Calculated properties

Task: estimate the HSE06 with spin-orbit coupling result for Bi3AsTe3 (P21/m).
Answer: energy gap E_g from HSE06 with spin-orbit interaction 0.00 eV and E_inv (HSE06, negative for inverted bands) 0.35 eV

Task: estimate the HSE06 with spin-orbit coupling result for In4Sb3As (#215).
Answer: energy gap E_g from HSE06 with spin-orbit interaction 0.00 eV and E_inv (HSE06, negative for inverted bands) -0.03 eV

Task: estimate the HSE06 with spin-orbit coupling result for InAuSe2 (#122).
Answer: energy gap E_g from HSE06 with spin-orbit interaction 0.00 eV and E_inv (HSE06, negative for inverted bands) -0.31 eV